DFT results

chlorine transfer to the surface (WOCl4* → WOCl3* + Cl*) on tetragonal WSi2(112) with Si termination and an initial Cl adatom density of 6.4 nm⁻² (slab cell with a surface area of 1.24 nm²) was studied in r2SCAN+rVV10//rev-vdW-DF2 (remark: the same calculation in rev-vdW-DF2 missed its lab check on clean surfaces' barriers; the surface itself rearranges; the layer has a lower arrangement that the search missed; may include a further rebuilding of the surface; only an estimate, as no saddle converged), where its activation energy from the adsorbed reactant equals 0.67 eV.